{"compound": "wurtzite GaN", "space_group": "P63mc", "system": "In on Ga's site next to interstitial N, net spin 1 μB at charge +2 and 2 μB at charge +1", "method": "HSE06 hybrid DFT", "remark": "the pair isn't bound at some charges; such barriers missed their lab check, and real ones can be far lower", "classical barrier to electron trapping by the defect in charge state +2, from configuration-coordinate curves [eV]": 0.63, "nonradiative electron capture barrier in the Marcus approximation, charge state +2 before capture [eV]": 0.95, "hole capture barrier Eb (classical, CCD, initial charge state q = +1) [eV]": 0.05, "Eb (Marcus), hole capture, q = +1 [eV]": 0.06}
{"compound": "rutile TiO2 with 2 Mg for Ti and 4 Sb for Ti in 12 formula units", "system": "lowest arrangement found, stress-free, space group Pmmn", "method": "r²SCAN+rVV10", "remark": "not checked against measurements", "max. O displacement from ideal site [Å]": 0.09}
{"compound": "SiH3CH3 adsorbed on the O-precovered (12.9 nm⁻²), Si-terminated (112) surface of tetragonal WSi2", "system": "1.24 nm² of surface per periodic cell", "method": "rev-vdW-DF2", "remark": "the surface itself rearranges; may include a further rebuilding of the surface", "net Bader charge of the adsorbate [e]": 0.06, "change in work function due to adsorption [eV]": -0.74, "maximum harmonic vibrational wavenumber of the adsorbate [cm^-1]": 3038}
{"compound": "AlI3* dissociation to AlI2* and I* on the Al/Rh-terminated RhAl(110) surface with 15.8 preadsorbed Rh atoms per nm²", "system": "1.01 nm² of surface per periodic cell", "method": "harmonic transition-state theory on rev-vdW-DF2", "remark": "this method missed its lab check on clean surfaces' barriers; the surface itself rearranges; may be too fast, as any rise to the separated fragments isn't counted", "log10 γ at 300 °C, γ = reaction probability per gas-surface collision": 0.0}
{"compound": "amorphous mixed oxide of indium, gallium and zinc in the atomic proportions 1:4:1", "system": "O atom (bonded to 3 Ga; 3.52 Å from the defect) at an O vacancy holding one H (charge -1; as H on metal; the missing O was bonded to 2 Ga and 1 Zn; nearest metals Ga at 1.3 Å, Ga at 1.7 Å, Zn at 2.1 Å, Ga at 3.0 Å and Ga at 3.5 Å)", "method": "r2SCAN meta-GGA", "remark": "such values missed their lab check; a learned potential made the glass; metals trap two of the electrons, and in HSE06 such forms are almost never as stable as charge +1", "C_Q(¹⁷O) [MHz]": 6.20, "EFG asymmetry parameter η": 0.34}
{"compound": "amorphous mixed oxide of indium, gallium and zinc in the atomic proportions 1:3:6", "system": "Zn atom (bonded to 4 O; 3.48 Å from the defect) at interstitial H (charge -1; as H on metal; nearest metals Zn at 1.6 Å, Zn at 1.7 Å, Zn at 2.9 Å, Zn at 3.1 Å and Zn at 3.2 Å)", "method": "HSE06 on r²SCAN geometries", "remark": "such values missed their lab check; a learned potential made the glass; usually not the lowest form at this charge; includes a lasting rearrangement of the glass", "⁶⁷Zn NMR quadrupolar coupling parameter C_Q [MHz]": 12.2}
{"compound": "third intermediate in the aqueous cleavage of the Ge-O bond of GeF3-OSi(OH)3 (a cluster model of a silicate of Ge) by HF with H3O⁺", "system": "3 further explicit waters, etchant at 1 mol/L, its parts already together, associative path; at this point: adduct", "method": "B3LYP-D4/C-PCM", "d(Ge–O) for the bond to the leaving group [Å]": 2.003}
{"compound": "amorphous In-Ga oxide (In:Ga = 1:2)", "system": "Ga atom (bonded to 4 O; 3.82 Å from the defect) at an O vacancy holding one H (charge -1; as H on metal; the missing O was bonded to 1 In and 2 Ga; nearest metals Ga at 1.6 Å, In at 1.7 Å, Ga at 2.1 Å, Ga at 3.2 Å and Ga at 3.8 Å)", "method": "r2SCAN meta-GGA", "remark": "such values missed their lab check; a learned potential made the glass; metals trap two of the electrons, and in HSE06 such forms are almost never as stable as charge +1", "⁷¹Ga quadrupole coupling C_Q (eQV_zz/h) [MHz]": -9.9, "EFG asymmetry parameter η": 0.66}
{"compound": "pristine (110) facet of Mo", "system": "ordered monolayer of the carboxylic acid C12H22O2 (R-COOH → RCOO* + ½ H2, R = undec-10-enyl), 4.77 molecules/nm², 1 per cell", "method": "optB88-vdW on rev-vdW-DF2 geometries", "remark": "not checked against measurements; a carboxylate has bent over, and binds through its carbon too", "SAM formation energy per molecule vs the unfunctionalized surface and gas-phase precursor (negative if exothermic) [eV]": -3.52}
{"compound": "bilayer of GaSe-type GaInS2 (S-In-Ga-S from the bottom) on GaSe in AbbA CaaC stacking", "system": "atomic planes listed from the bottom, A/B/C for anions, layers strained to share one in-plane unit cell", "method": "DFT-LDA", "remark": "not checked against measurements", "ΔE_stack w.r.t. AbbA BccB [meV per unit cell]": -2.42, "d_int (distance between the layers' facing atomic planes) [Å]": 2.969, "ΔV (top vacuum − bottom vacuum) [mV]": 293.4, "interlayer shear frequency ωS in the rigid-layer model [cm^-1]": 15.4, "interlayer breathing mode of rigid layers [cm^-1]": 27.4}
{"compound": "AlN (aluminum nitride)", "system": "beryllium-zinc pair (Be(Al)–Zn(Al)), charge -1, spin 1/2, about Cs symmetry, nucleus: N with 4 Al at 1.88 to 1.90 Å, 2.92 Å from the atom with the most spin, mean of 2 alike", "method": "HSE06 hybrid DFT", "p-orbital spin population in the atom's PAW sphere [electrons]": 0.022}
{"compound": "F-43m InSb containing 2.3×10²⁰ cm⁻³ of Bi_Sb defects (1.56% of Sb sites)", "system": "uncharged dopants in a regular array, lattice held at its r2SCAN+rVV10 size and shape before doping, -43m symmetry at the dopant", "method": "r2SCAN meta-GGA", "remark": "not checked against measurements", "mean Bi nearest-neighbour bond length [Å]": 2.880, "Bi displacement from the substitutional site [Å]": 0.00, "average first-nearest-neighbor (1NN) distance at the host site prior to substitution [Å]": 2.824}
{"compound": "V_O + N near the HfO2/GaN(0001) interface", "system": "a-HfO2/GaN(0001) Ga-face, interface 1, 0.8 Å into the a-HfO2", "method": "HSE06 hybrid DFT", "remark": "one site in one model; shallow levels aren't counted; includes a wider rearrangement of the stack; a more oxidized form may be more stable", "stable charge state q at EF = EV (GaN) [e]": 3, "stable charge state for the Fermi level at the GaN conduction band minimum [e]": -1}
{"compound": "F-terminated amorphous HfO2 (6.7 F nm⁻²)", "system": "Cl atom (bonded to Al, and to Hf of the surface; one of 2 alike) of intact adsorbed AlCl3, adsorbed at an areal density of 0.84/nm²", "method": "r²SCAN ΔSCF on r²SCAN+rVV10 geometries", "remark": "not checked against measurements; one small patch, and a learned potential made the glass; the surface is metastable, as it has a lower form", "Cl 2p3/2 XPS chemical shift referenced to the Cl atom bonded to Al in the free AlCl3 molecule [eV]": -0.52, "ΔBE_initial(Cl 2p3/2) vs. Cl bonded to Al in AlCl3(g) [eV]": 0.69, "core-hole screening part of the Cl 2p3/2 CLS relative to Cl bonded to Al in an isolated AlCl3 molecule [eV]": -1.21}
{"compound": "Mo2C (dimolybdenum carbide)", "space_group": "Pbcn, orthorhombic", "system": "B at a vacancy trap on the C sublattice", "method": "r²SCAN+rVV10 on rescaled r²SCAN geometries", "remark": "not checked against measurements", "log10 of the vacancy concentration per host atom required to trap 50% of the B at 100 °C": -23.9, "log10 of the vacancy concentration per host atom required to trap 50% of the B at 400 °C": -13.5, "log10 of the vacancy concentration per host atom required to trap 50% of the B at 800 °C": -8.6}
{"compound": "amorphous indium gallium oxide with an atomic In:Ga ratio of 1:1", "system": "O atom (bonded to 3 Ga at 1.82 to 1.97 Å), quenched structure 5, no defects", "method": "r²SCAN with semicore states", "remark": "such values missed their lab check; a learned potential made the glass", "C_Q(¹⁷O) [MHz]": 4.69}